DFT results

rocksalt MgO, Ti dopant on a Mg site, charge +1, spin 1/2, about D4h symmetry, nucleus: O with 6 Mg at 2.08 to 2.11 Å, 4.7 Å from the atom with the most spin, mean of 8 alike | r2SCAN on HSE06 geometries | quadrupole coupling eQVzz/h of ¹⁷O -0.04 MHz | net spin on the atom (in its Voronoi cell) 0.001 electrons
β-Ga₂O₃ (C2/m), complex of a Fe dopant on a Ga site and a Zn dopant on a Ga site, charge +2, spin 3, on the Ga site with 4 O at a mean 1.84 Å and the Ga site with 6 O at a mean 2.00 Å, about C1 symmetry, nucleus: O with 3 Ga at 1.87 to 2.04 Å, 5.77 Å from the atom with the most spin | PBEsol on HSE06 geometries (remark: the ground state is unsure; not a gapped ground state in this method; the sign means little, as η is near 1) | quadrupole coupling eQVzz/h of ¹⁷O 0.63 MHz
monoclinic HfO₂, Sc dopant on a Hf site, charge +1, spin 1, about C1 symmetry, nucleus: O with 3 Hf at 2.04 to 2.21 Å, 2.64 Å from the atom with the most spin | r2SCAN on HSE06 geometries (remark: a lower, rearranged state exists) | quadrupole coupling eQVzz/h of ¹⁷O -1.77 MHz | net spin on the atom (in its Voronoi cell) 0.098 electrons
hexagonal La2O3 (P-3m1), Sb on La's site, charge -1, spin 1/2, about Cs symmetry, nucleus: O with 1 Sb at 2.04 Å and 3 La at 2.44 to 2.46 Å, 2.04 Å from the atom with the most spin | r2SCAN on HSE06 geometries (remark: this charge is never the stable one) | quadrupole coupling eQVzz/h of ¹⁷O -4.17 MHz | net spin on the atom (in its Voronoi cell) 0.053 electrons
m-ZrO₂, complex of a La dopant on a Zr site and a La dopant on a Zr site, charge -1, spin 1/2, about C1 symmetry, nucleus: O with 3 Zr at 2.05 to 2.18 Å, 2.84 Å from the atom with the most spin | r2SCAN on HSE06 geometries (remark: this charge is never the stable one) | quadrupole coupling eQVzz/h of ¹⁷O 1.10 MHz | net spin on the atom (in its Voronoi cell) 0.035 electrons
ordered Hf₀.₅Zr₀.₅O₂ (Pc), complex of a W dopant on a Hf site and a missing O atom, polar orthorhombic phase, Hf and Zr in alternate (001) planes, charge -1, spin 1/2, on the O site with 1 Hf and 2 Zr at a mean 2.11 Å, about C1 symmetry, nucleus: O with 2 Zr at 2.10 to 2.17 Å, 1 Hf at 2.18 Å and 1 W at 2.28 Å, 2.28 Å from the atom with the most spin | r2SCAN on HSE06 geometries (remark: this charge is never the stable one; the ground state is unsure) | quadrupole coupling eQVzz/h of ¹⁷O -2.25 MHz | net spin on the atom (in its Voronoi cell) 0.029 electrons
low quartz (SiO₂), complex of a S dopant on an O site and a Zr dopant on a Si site, charge +3, spin 1/2, about C1 symmetry, nucleus: O with 2 Si at 1.59 to 1.64 Å, 3.01 Å from the atom with the most spin | r2SCAN on HSE06 geometries | quadrupole coupling eQVzz/h of ¹⁷O -5.63 MHz | net spin on the atom (in its Voronoi cell) 0.013 electrons
argutite (GeO₂), Fe dopant on a Ge site, charge +1, spin 3/2, about D2h symmetry, nucleus: O with 3 Ge at 1.87 to 1.94 Å, 4.3 Å from the atom with the most spin, mean of 2 alike | r2SCAN on HSE06 geometries | quadrupole coupling eQVzz/h of ¹⁷O 8.20 MHz | net spin on the atom (in its Voronoi cell) -0.009 electrons